DFT results

Compound	Space group	System	Functional	Remark	Result
Zr3Cu2Zn	Fd-3m	r2SCAN structure	HSE06	-	mean Fermi velocity 2.50 ×10⁵ m/s
the reaction CH2CHC(O)CHCHCCH* → CHCHC(O)CHCHCCH* + H* on Mo(110)	-	-	harmonic transition-state theory on rev-vdW-DF2	this method missed its lab check on barriers	log10 of the forward rate constant in s⁻¹ (200 °C) 7.9; log10 of the forward rate constant in s⁻¹ (300 °C) 8.7; log10 of the forward rate constant in s⁻¹ (400 °C) 9.3; log10 of the backward rate constant in s⁻¹ (300 °C, per site at unit coverages) 2.6; log10 of the reaction probability per collision from the gas (300 °C) 0.0